DFT results

Na2PbV2O7 (R32)
functional: r²SCAN
field gradient Vzz (Na): 2.49 ×10²¹ V/m²
field gradient's asymmetry (Na): 0.00
quadrupole coupling size (Na): 6.25 MHz
highest NQR line (Na): 3.13 MHz
field gradient Vzz (Pb): -3.06 ×10²¹ V/m²
field gradient's asymmetry (Pb): 0.00